## SrMg₂Ag₄ (space group I4/mmm, tetragonal)
r²SCAN+SOC results
calculated band gap: 0.00 eV

## PbSnS₂ (space group P2₁/c, monoclinic)
evGW0@PBEsol results
calculated band gap: 1.24 eV
experimental value: PbSnS2 (Pnma): optical gap 1.05 eV